Calculated properties

Compound  Symmetry  Case  Method  Remark  Result  lab value
KTiHf2O6  Fm-3m  -  MACE-MPA-0 (machine-learned potential)  -  lowest optical phonon at the zone centre (negative if imaginary) -325.9 cm⁻¹  -
Ta₄Rh₃Co₉  P-6m2, no. 187  -  PBE  -  magnetic moment 0.00 μB/atom  -
TiTaC2  R-3m  on the lattice of ZrTaC2  r²SCAN  -  density of states within about 0.2 eV of the Fermi level 0.330 states/eV per atom; mean Fermi velocity 6.402 10⁵ m/s  -
NiBr₂  R-3m, no. 166  under biaxial strain of +2.4% in the (0001) plane, other dimensions fixed  vdW-DF-C09  without LO-TO splitting  highest zone-center phonon 206 cm-1  -
WSnS₃Se  P3m1, no. 156  -  PBE  doubtful: it includes the strain energy of another functional's geometry  formation energy -0.24 eV/atom  -
Sr2MgOsO6  Fm-3m  +2.25% shear strain between [110] and [001]  PBEsol  -  mean distance to the nearest neighbour 2.094 Å; shortest distance from Mg to its first shell of neighbours 2.015 Å; longest distance from Mg to its first shell of neighbours 2.015 Å  -
rock-salt SrTe  Fm-3m, no. 225  (001) in-plane biaxial strain of +1.6%  PBEsol  doubtful  electron effective mass 0.35 m_e  -
TaN  P-62m, no. 189  -  rev-vdW-DF2  doubtful: the k-mesh, or the interpolation on it, may be too coarse  density of states within about 0.2 eV of the Fermi level 0.094 states/eV per atom  -
InAl₃O₆  R3, no. 146  -  PBEsol  -  electron effective mass 0.36 m_e  -
LaBiRu₂O₆  R32, no. 155  pressurized to 7.5 GPa  PBEsol  -  volume 11.6 Å³/atom  -
Ag11CuSn4  Fmm2  +3% biaxial strain in the (010) plane  PBEsol  -  density of states within about 0.4 eV of the Fermi level 0.263 states/eV per atom  -
InGaAsSb  R3m, no. 160  -  MACE-MPA-0 (machine-learned potential)  without LO-TO splitting  highest zone-center phonon 225 cm-1  -
CuZnO₂  P3m1, no. 156  -  r²SCAN  -  density of states within about 0.2 eV of the Fermi level 0.636 states/eV per atom; mean Fermi velocity 2.248 10⁵ m/s  -
NbTi₃Si₄  Pmmm, no. 47  -  PET-OMAD-S (machine-learned potential)  without LO-TO splitting  highest zone-center phonon 389 cm-1  -
6H-SiC  -  -  r²SCAN  -  density 3.225 g/cm³; mean distance to the nearest neighbour 1.885 Å; lattice constant a 3.078 Å; lattice constant c 15.10 Å; shortest distance from Si to another atom 1.884 Å  density 3.2 g/cm³ (α (6H)), a = 3.08, c = 15.07 Å (moissanite, 6 formula units per cell)
LaYAl2O6  I-42m  -  PBEsol  -  volume 10.4 Å³/atom  -
InGa₃AlP₅  R3m, no. 160  (0001) in-plane biaxial strain of +1.5%  r²SCAN  -  strain normal to the (0001) plane -0.681 %  -
LaScAl₂O₆  I-42m, no. 121  -  r²SCAN  -  volume 10.2 Å³/atom  -
CsCu₂Cl₃  Cmcm, no. 63  lattice parameters set to CsCu₂Br₃ values  HSEsol  -  theoretical smallest direct gap 3.489 eV  -
YCuSe₂  P2₁/c, no. 14  -  PET-OMat-S+D3(BJ) (machine-learned potential)  -  bulk modulus 72 GPa  -
La3Hg  I4/mmm  -  PBEsol  -  formation energy -0.25 eV/atom  -
Co₃Pd₂Ge₂Si₃  Cmmm, no. 65  pressurized to 8 GPa  rev-vdW-DF2  -  density of states within about 0.2 eV of the Fermi level 0.670 states/eV per atom  -
Ti3NiSi4  Pm  -4.5% biaxial strain in the (100) plane  PBEsol  -  lattice constant a 5.097 Å; lattice constant b 3.699 Å; lattice constant c 5.633 Å; density 5.033 g/cm³; mean distance to the nearest neighbour 2.399 Å; shortest distance from Si to its first shell of neighbours 2.238 Å  -
Au3Cu5Sb8  P-3m1  -  r²SCAN  -  density of states within about 0.4 eV of the Fermi level 0.411 states/eV per atom  -